initially bare β-Si3N4(10-10), then modified (added HF: 0.8 per nm²), recoil ejection of H from the surface, H coordinated to 1 N of the surface and sitting 1.33 Å below the top atom, one run after a 4.832 eV kick straight out along the normal, lateral cell area 1.32 nm², 0 K; r2SCAN molecular dynamics; magnetisation integrated within the H's atomic spheres at t = 1.9 fs 0.00 μB; magnetisation integrated within the H's atomic spheres at t = 4.7 fs 0.00 μB; magnetisation integrated within the H's atomic spheres at t = 12.92 fs 0.36 μB; magnetisation integrated within the H's atomic spheres at t = 22.79 fs 0.38 μB